{"formula": "RbCuTiN2", "sg": "P-4m2, #115", "case": "+1.6% biaxial strain in the (110) plane", "xc": "PET-OMat-S+D3(BJ) (machine-learned potential)", "atomic volume [Å^3/atom]": 16.8}